compound  symmetry  system  functional  remark  result  measured
PbSO<sub>4</sub>  Pmn2<sub>1</sub>  -  GGA-PBE  -  heat of formation -1.4 eV/atom  PbSO4 (Pnma): formation enthalpy -216.2 kcal/mol (298 K)
Lu2NiAlO6  P4/mmm  at 4.5 GPa  GGA-PBE  doubtful  magnetization M 0.0 μB per atom  -
AlScSi<sub>2</sub>O<sub>7</sub>  C2  -  SevenNet-l3i5 (machine-learned potential)  -  minimum optical phonon frequency ω<sub>min</sub> at the Γ point (imaginary modes negative) 105.5 cm^-1  -
In2GaAlO6  P-6m2  +1% biaxial strain parallel to (0001), zero out-of-plane strain  GGA-PBE  -  minimum optical phonon frequency ω<sub>min</sub> at the Γ point (imaginary modes negative) 84.24 cm^-1; mean high-frequency relative permittivity 4.375  -
Zn<sub>7</sub>MgO<sub>8</sub>  Pm  -  GGA-PBE  -  orientationally averaged effective hole mass (harmonic average) 0.563 mₑ  -
Pb<sub>3</sub>HgSTe<sub>3</sub>  Pmm2  -  B3LYP  -  theoretical min. direct gap 1.358 eV  -
MoReS4  P-6m2  on the lattice of MoReSe4  r2SCAN+rVV10  -  electronic DOS in a window of about ±0.2 eV centered on the Fermi energy 0.434 states/eV per atom  -
Al<sub>3</sub>CoTi<sub>2</sub>  Pmm2  -  MACE-MPA-0 (machine-learned potential)  -  mean atomic volume 15 Å³/atom  -